Calculated properties

Compound  Case  Theory  Remark  Al 2p BE (vs. E_F, calibrated to one measured line) [eV]
amorphous HfO2 between Ti3AlC(001) electrodes  Al atom (bonded to 1 O at 1.82 Å and 8 Ti at 2.70 to 3.16 Å; bonded to the added O; in the electrode's outer plane) at interstitial O (1.8 Å into the amorphous HfO2 from the electrode's outer plane) in a stack  LAK ΔSCF on r2SCAN geometries  atoms' shifts narrowly missed their lab check; one small model of the interface; the stack's own moments are left out  72.69